{"compound": "Ga2PSb", "space_group": "P1, #1", "system": "neutral Ga antisite on the Sb site (site 1 of 2), relative to the pure elements, supercell of 32 atoms", "method": "DFT (LDA)", "remark": "doubtful: it includes the strain energy of another functional's geometry", "formation enthalpy [eV]": 1.22}